- Ag2CuAsS4 in I-4, no. 82: PET-OMAD-S (machine-learned potential) enthalpy of formation -0.1 eV per atom
- Al6N5P in P31m, no. 157, (0001)-plane biaxial strain: -1.2%: HSE06+BSE index of refraction n at a wavelength of 589 nm accounting for electron-hole attraction 2.424
- Li4AgNI2 in Immm, no. 71: DFT-r2SCAN softest optical mode frequency at q = 0 (negative if unstable) 55.65 cm⁻¹
- ordered GaAs0.25P0.25Sb0.5 in I-4, no. 82, under uniaxial strain of +0.5% in the [100] direction: DFT-HSE06 average volume per atom 25 Å3/atom
- KRbMg3GeP4 in P2, no. 3, under uniaxial strain of -1.2% in the [001] direction: RS-DDH calculated E_g (direct) 2.283 eV
- Sc2Zr2SiGe3As4 in Fmm2: HSE12s DOS within ~0.4 eV of E_F 0.425 states/eV per atom, mixing energy relative to ScZrGe2As2 and ScZrSi2As2 in the P4mm structure 2.934 meV atom⁻¹
- Cu9SnRh2 in Immm: DFT (LDA) (remark: doubtful: it includes the strain energy of another functional's geometry) mixing energy relative to Cu3Sn and Cu3Rh in the I4/mmm structure -20.98 meV atom⁻¹
- PtZn2Ga in P63/mmc, no. 194: DFT-HSE06 DOS within ~0.2 eV of E_F 0.188 states/eV per atom